Calculated properties

LDA+U run on (10-10) DyAgSn surface [P6_3mc], slab thickness = 4.1 Å (remark: doubtful) finished: D(E) averaged from about 0.2 eV below to about 0.2 eV above EF = 1.533 states/eV per atom
HSE run on (010) Ti2N2O surface [Cmc2_1], slab thickness = 12.0 Å finished: surface energy σ = 1.43 J/m2
r²SCAN run on Ni3CuAl4 [Im-3m], neutral Al vacancy (V_{Al}), 32-atom simulation cell finished: D(E) averaged from about 0.4 eV below to about 0.4 eV above EF = 0.374 states/eV per atom
r²SCAN run on CeO [Fm-3m], (001) surface, 7.4 Å film finished: surface energy σ = 1.21 J/m2
DD-RSH-CAM run on pyrite-type SnO2 [Pa-3], Zn replacing Sn (Zn_{Sn}), 1 out of 16 (remark: doubtful: the run may have ended in a false, metastable or unconverged electronic or spin state) finished: theoretical maximum gap around the Fermi energy = 1.594 eV, theoretical energy gap between occupied and unoccupied states = 0.000 eV, largest atomic spin magnetic moment = 0.331 μ_B [experimental value: undoped SnO2 (rutile, P42/mnm): band gap 3.7 eV (0 K)]
HSE06+D3 run on CdI2-type SiS2, free-standing 2D crystal, 1 monolayer finished: E_vac − E_CBM = 4.72 eV
GGA-PBEsol run on (110) CoNiZnGe surface [F-43m], slab thickness = 6.0 Å (remark: doubtful) finished: D(E) averaged from about 0.2 eV below to about 0.2 eV above EF = 0.622 states/eV per atom, spin polarization near EF = 1.90 %
r²SCAN run on AlB2P3 [P6_3mc] finished: theoretical maximum gap around the Fermi energy = 0.422 eV, theoretical energy gap between occupied and unoccupied states = 0.422 eV
HSE run on Pt2PdAl [Fmmm], Ge replacing Al (Ge_{Al}), 1 out of 8 finished: ΔE_sub = 1.19 eV
r2SCAN+SOC run on (110) TiPdZn2 surface [F-43m], slab thickness = 4.3 Å finished: surface energy σ = 1.55 J/m2
r²SCAN run on (100) RhPdAs surface [P4/nmm], slab thickness = 5.8 Å finished: work function Φ = 4.71 eV
r²SCAN run on Li4Ag3 [I4/mmm] finished: atomic volume = 15.7 Å³/atom
GGA-PBEsol run on (100) DyCo2Si2 surface [I4/mmm], slab thickness = 3.8 Å finished: average nearest-neighbor distance = 2.349 Å, film thickness t from the outermost nuclear positions = 2.416 Å, shortest interatomic distance = 2.254 Å
r²SCAN run on BaMg3 [Fm-3m] finished: formation energy per atom = 0.00 eV atom⁻¹
HSE run on Hf4FeGa [P4/mcc], Pb replacing Ga (Pb_{Ga}), 1 out of 4 finished: ΔE_sub = 0.88 eV
HISS run on NbCoTe2 [Cmce], free-standing 2D crystal, number of layers: 2 finished: theoretical bandgap = 0.00 eV
HSE12s run on (010) ordered Rb0.4Na0.6Br surface [C2/m], slab thickness = 8.9 Å finished: E_vac − E_CBM = 1.78 eV
r2SCAN+D3(BJ) run on La2SnI2 [R-3m], Sr replacing La (Sr_{La}), 1 out of 14 finished: ΔE_sub = 0.58 eV
HISS run on Hf2Ti2BiSb [I4mm], (100) surface, 7.9 Å film (remark: doubtful: it includes the strain energy of another functional's geometry) finished: surface energy σ = 1.76 J/m2
r²SCAN run on In2BiSb3 [P-6m2] (remark: doubtful: the k-mesh, or the interpolation on it, may be too coarse) finished: unit-cell parameter a = 5.619 Å, c lattice constant = 6.316 Å
r2SCAN+D3(BJ)-ATM run on Zr3Te [P4/mmm] finished: formation energy per atom = -0.52 eV atom⁻¹
rigid-ion Morse (force field) run on MgSi2O5 [Cmcm] (remark: doubtful: it relaxed to a cell whose proportions differ from the given one's by over 8%) finished: lowest Γ-point phonon frequency excluding acoustic modes (imaginary reported as negative) = -43.18 cm⁻¹
TM run on LaFeIrSi2 [I-4m2], Ca replacing La (Ca_{La}), 1 out of 5 finished: D(E) averaged from about 0.4 eV below to about 0.4 eV above EF = 0.544 states/eV per atom
GGA-PBEsol run on Y2NiAs2 [P6_3/mmc] finished: unit-cell parameter a = 4.045 Å, c lattice constant = 14.12 Å
r2SCAN+D3(BJ)-ATM run on AgCu3Zn4 [P4/mmm], Ga replacing Cu (Ga_{Cu}) (site 3 of 3), 1 out of 12 (remark: doubtful: it includes the strain energy of another functional's geometry) finished: ΔE_sub = 0.38 eV
r²SCAN run on Ti2Fe3Sb2 [R3m], (11-20) surface, 10.4 Å film finished: surface energy σ = 1.97 J/m2
TM run on BaMg2Ga6 [Immm] (remark: doubtful: it includes the strain energy of another functional's geometry) finished: formation energy per atom = -0.26 eV atom⁻¹
MS-PBEl run on SrPdP [P-6m2] finished: D(E) averaged from about 0.2 eV below to about 0.2 eV above EF = 0.423 states/eV per atom, average electron speed at the Fermi level = 6.258 10⁵ m/s
AM05 run on ScVO4 [Cmcm], Ta substituting for V, 1 in 6 (remark: doubtful: it includes the strain energy of another functional's geometry) finished: ΔE_sub = -0.80 eV
SevenNet-0 (machine-learned potential) run on YbGa2Al2 [I4/mmm], neutral Al-on-Yb antisite (Al_{Yb}), supercell size: 25 atoms, reference: pure elements finished: formation enthalpy = 2.52 eV
r2SCAN+SOC run on W2As3 [C2/m], Ir substituting for W (8-fold site), 1 in 12 finished: D(E) averaged from about 0.4 eV below to about 0.4 eV above EF = 0.352 states/eV per atom
optPBE-vdW run on V4Ru3Co [P4/mmm] (remark: doubtful: it includes the strain energy of another functional's geometry) finished: formation energy per atom = -0.20 eV atom⁻¹